Calculated properties

With r2SCAN+D3(BJ), we obtain for O substituting for N (site 2 of 3) in trigonal Hf3Zr2TiN6 (P-3m1) (1 in every 24 substituted) a near-Fermi-level density of states (DOS, window half-width ≈ 0.4 eV) of 0.317 states/eV per atom.

With HISS, we obtain for In substituting for Mo (3-fold site) in trigonal HfMoCN (P31m) (1 in every 9 substituted) a near-Fermi-level density of states (DOS, window half-width ≈ 0.4 eV) of 0.188 states/eV per atom.